Simulation summary

r2SCAN run on ellisite (Tl3AsS3) (space group R3m, rhombohedral), at 6 GPa finished: relative change in volume ΔV/V0 = -15.45 %
PBEsol run on barium chromium antimonide BaCrSb2 (space group I4/mmm, tetragonal), at 4.5 GPa finished: relative change in volume ΔV/V0 = -8.053 %
r2SCAN run on HfNb5CN5 (space group P3m1), at 8 GPa finished: relative change in volume ΔV/V0 = -2.748 %
r²SCAN+rVV10 run on GaBNP (space group P3m1, trigonal), at 4 GPa finished: relative change in volume ΔV/V0 = -6.738 %
PBEsol run on Fe-Co compound FeCo2 (space group P-6m2, hexagonal), at 8 GPa (remark: doubtful: the cells may be in different spin or electronic states, so their differences needn't come from the stated change) finished: relative change in volume ΔV/V0 = -5.347 %
PBE run on rhombohedral BiFeO3 (space group R3c, rhombohedral), at 20 GPa finished: relative change in volume ΔV/V0 = -13.35 %
rev-vdW-DF2 run on PbSi5C3Ge3 (space group P3m1, trigonal), at 8 GPa finished: relative change in volume ΔV/V0 = -8.404 %
PBEsol run on Ba3Hf3Al2 (space group P-4m2), at 3 GPa finished: relative change in volume ΔV/V0 = -6.832 %
rev-vdW-DF2 run on ZnSnO2 (space group P4mm), at 3 GPa finished: relative change in volume ΔV/V0 = -10.67 %
PBE run on hexagonal Ni2In (space group P63/mmc), at 16 GPa finished: relative change in volume ΔV/V0 = -9.036 %
PBE+D3(BJ) run on AlBN2 (space group P-6m2, hexagonal), at 3 GPa finished: relative change in volume ΔV/V0 = -8.364 %
rev-vdW-DF2 run on MgGeO2 (space group P4mm, tetragonal), at 6 GPa finished: relative change in volume ΔV/V0 = -18.18 %
PBE run on 10H-ZnS (space group P63mc), at 1.5 GPa finished: relative change in volume ΔV/V0 = -2.043 %
rev-vdW-DF2 run on W2Se3Te (space group P3m1), at 2 GPa finished: relative change in volume ΔV/V0 = -3.964 %
rev-vdW-DF2 run on GeSiC2 (space group P-6m2, hexagonal), at 4 GPa finished: relative change in volume ΔV/V0 = -9.745 %
PBEsol run on Pd6GeSi2 (space group P-6), at 3 GPa finished: relative change in volume ΔV/V0 = -1.504 %